According to r2SCAN ΔSCF on r2SCAN+rVV10 geometries, a surface Hf atom (bonded to 4 O, and to O of the adsorbate; 0.8 Å below the adsorbate-free surface's top heavy atom) beside intact adsorbed HCOOH on clean (001) face of HfO2 in the monoclinic phase (areal coverage of 0.95 per square nanometer) (remark: its lab check passed, but had no case like this; the surface is metastable, as it has a lower form; at best metastable, as a reacted form is lower; a bond of the surface opens; less sure for a transition metal in a compound) has a XPS chemical shift of Hf 4f7/2 from the substrate component of -0.15 eV, a Hf 4f7/2 XPS shift due to initial-state effects, measured from the substrate's own peak of -0.45 eV and a final-state contribution to the Hf 4f7/2 core-level shift relative to the substrate peak of 0.30 eV.